First-principles data

cubic Ca2 Hg1 Pb1 (space group Fm-3m, #225), in the Ca2HgGe lattice by MACE-MPA-0 (machine-learned potential) → minimum optical phonon frequency ω_min at the Γ point (imaginary modes negative) 72.38 1/cm
hexagonal Al2 Co1 Si1 (space group P63/mmc, #194) by HSE06 → formation enthalpy -0.16 eV atom⁻¹